DFT results

Q: What does r²SCAN give for Ca2Eu2In2N in I41/amd?
A: The bulk modulus B_0 is 45 GPa.

Q: What does r2SCAN0 give for Y16Al15RhO48 in P-1, No. 2?
A: The enthalpy of formation is -3.64 eV atom⁻¹.

Task: estimate the r2SCAN+rVV10 result for hexagonal close-packed Zn (without spin polarization).
Answer: density 7.71 g/cm3, cohesion energy 1.68 eV atom⁻¹ and DOS at E_F 0.177 per eV per atom
In experiments on Zn (P63/mmc), the density is 7.144 g/cm³ (polycrystal, 296 K, pure, soft, cast) and the cohesive energy is 131 kJ/mol.

Task: estimate the r2SCAN+rVV10 result for ilmenite-type ZnMnO3.
Answer: density 5.79 g/cm3, E_hull (compound itself excluded from the hull) 3 meV atom⁻¹ and cohesion energy 4.67 eV atom⁻¹